- GaSH (No. 38), lattice parameters set to GaSF values: SCAN+rVV10 computed VBM–CBM gap 2.4 eV